trigonal PbZn<sub>5</sub>Te<sub>6</sub> (lead zinc telluride) (space group P3m1, trigonal) by r2SCAN meta-GGA → V/N 31.0 A^3/atom
monoclinic In<sub>4</sub>AlGa<sub>5</sub>As<sub>8</sub>Bi<sub>2</sub> (space group C2, monoclinic) by DFT (PBEsol) → V/N 26.6 A^3/atom
orthorhombic WV<sub>3</sub>O<sub>8</sub> (tungsten vanadium oxide) (space group Cmmm, orthorhombic), biaxially strained by -2% in the (001) plane by r2SCAN meta-GGA → V/N 10.1 A^3/atom
trigonal PtAg<sub>2</sub>CuAl<sub>4</sub> intermetallic (space group P3m1, trigonal) by PET-OMat-S (machine-learned potential) → V/N 16.2 A^3/atom